DFT results

Compound	Symmetry	System	expt.	Theory	Remark	Result
MgTaIr2	I4/mmm	-	-	r²SCAN	-	volume per atom 15.4 A^3/atom
antiperovskite AlTi3N	-	(100) facet	-	r²SCAN	-	r²SCAN adsorption energy E_ads of molecularly adsorbed H2O -0.94 eV
trigonal Ag2BaS2	P-3m1	-	-	r²SCAN	-	ion-clamped dielectric constant (r²SCAN) 6.42
hexagonal Nb4CuTe2Se6	P63mc	-	-	r²SCAN	-	maximum local magnetic moment 0.31 μB; μ_0M_s 0.00 T; magnitude of the spin polarization at the Fermi level 0.00 %; min(E_non-FM) − EFM -5 meV per magnetic atom
AgSn2As3	Cc	-	-	r2SCAN+rVV10	-	ΔEf -0.03 eV per atom
LaRuGa2	Pnma	-	-	r2SCAN+rVV10	-	shear modulus μ 42 GPa; Young's modulus 112 GPa
tetragonal AlCuGeSe4	I-4	-	AlCuGeSe4 (tetragonal): band gap = 2.25 eV	HSE	-	calculated minimum vertical gap between the valence and conduction bands 2.13 eV; calculated Eg^SOC 1.91 eV
tetragonal NiTiSm	P4/nmm	(001) facet	-	r²SCAN	on (001), with the saddle 0.24 eV below the gas	r2SCAN NH3(g) dissociative chemisorption barrier 0.00 eV
BiCuP2Se6	R-3	(0001) surface	-	r2SCAN+rVV10	-	surface energy σ 0.14 J/m²
tetragonal Ni4ZrP2	P42/mnm	-	-	r²SCAN	-	shear modulus μ 91 GPa; Young's modulus 238 GPa
ScZr2Sb	Cmcm	-	-	r2SCAN+rVV10	-	density ρ 6.24 g/cm³; E_compound − E_competing phases 2 meV/atom; atomization energy per atom 5.39 eV per atom; density of states at the Fermi energy 0.87 per eV per atom
ThIrGa	P-62m	-	-	r²SCAN	-	bulk modulus K 141 GPa